Simulation summary

With LDA, we obtain for half-Heusler GaPtTa a V/N of 17.5 Å³/atom.

With r²SCAN+D4, we obtain for InAgSe2 in R-3m (+1.5% biaxial strain in the (11-20) plane, other dimensions held) a density of states within about 0.2 eV of the Fermi energy of 0.200 states/eV per atom, a mean magnitude of the group velocity on the Fermi surface of 3.324 10⁵ m/s, an E_strained − E_unstrained of 4.589 meV/atom and a mean in-plane stress (negative in compression) of 2.096 GPa.

With r²SCAN0, we obtain for ScBaLiAs2 in I-4m2 (on the lattice of LiBaScP2) a calculated electronic band gap of 1.98 eV.

Calculations on Cs2K2Mg4SbP3 in I4mm with r²SCAN yield a calculated direct band gap of 1.723 eV.

Calculations on GaAuSSe in P63mc (on the lattice of InGaSSe) with sX-LDA yield a calculated electronic band gap of 0.00 eV.

Calculations on Hf2TiS6 in R-3 with optB86b-vdW yield a calculated electronic band gap of 0.53 eV.

With SCAN, we obtain for PdSr2H4 in I4/mmm (on the lattice of Ba2PdH4) a calculated direct band gap of 1.397 eV.

Calculations on PtLa2 in I4/mcm with GGA-PBEsol yield a min. optical phonon freq. at Γ (imag. as negative) of 21.58 cm^-1, a 300 K lattice-scattering resistivity in the basal plane of 120.7 uOhm cm, a ρ_ph(300 K) along c of 61.57 uOhm cm, an electron-phonon mass enhancement parameter λ of 1.021 and a mean free path of electrons at room temperature of 2.121 nm.

With HSE, we obtain for Cu2AgPd3 in P-3m1 a V/N of 14.5 Å³/atom.

Calculations on AlPS4 in I222 with GW (G0W0 from r²SCAN) yield a calculated direct band gap of 4.731 eV.

Calculations on CdHg4S4Se in R3m with PET-MAD-S 1.6 (machine-learned potential) yield an enthalpy of formation of -0.34 eV/atom.

With r²SCAN, we obtain for Cs2TeF4Cl2 in I4/mmm an enthalpy of formation of -2.24 eV/atom.

With r²SCAN, we obtain for Nb2Hf2GeSi in P4mm (on the lattice of Nb2Ti2GeSi) a calculated electronic band gap of 0.00 eV.

With r²SCAN, we obtain for TaWNb in Amm2 an enthalpy of formation of -0.04 eV/atom.

With OFR2, we obtain for full-Heusler SnPd2Lu an enthalpy of formation of -0.86 eV/atom.

With r²SCAN+SOC, we obtain for RhTa5 in P4/mmm (+1% biaxial strain in the (001) plane) a calculated electronic band gap of 0.00 eV.

With HSE, we obtain for TiZrBa2O6 in Fm-3m (-1.5% uniaxial strain along [111]) a calculated direct band gap of 3.810 eV.

Calculations on InK3P2 in Ibam with HSE yield a calculated direct band gap of 1.564 eV.

Calculations on CuKCl2 in R-3m with HSE06+BSE yield an exciton binding energy (lowest direct state) of 2.562 eV.

With r²SCAN, we obtain for Zr2HfBa3O9 in P-3m1 an enthalpy of formation of -3.62 eV/atom.

With GGA-PBEsol, we obtain for Mg3Ir2Cu in Cmmm a density of states within about 0.2 eV of the Fermi energy of 0.237 states/eV per atom, a Voigt–Reuss–Hill shear modulus of 63.03 GPa, a VRH Young's modulus of 162.3 GPa, a Poisson's ratio ν_H in the Hill approximation of 0.287, an aggregate compressional wave velocity V_P of 4.637 km/s and a v_t (polycrystal) of 2.533 km/s.

Calculations on NbAsS in Immm (-1.5% uniaxial strain along [001]) with r²SCAN yield a density of states within about 0.2 eV of the Fermi energy of 0.766 states/eV per atom, an E_strained − E_unstrained of 1.636 meV/atom and a uniaxial stress (tension positive) of -2.033 GPa.

Calculations on LuIrCoIn in F-43m with optB86b-vdW (remark: without LO-TO splitting) yield an ω_max(Γ) of 175 cm^-1.

With rev-vdW-DF2, we obtain for AlCdIr2 in P4/mmm a min. optical phonon freq. at Γ (imag. as negative) of 95.19 cm^-1.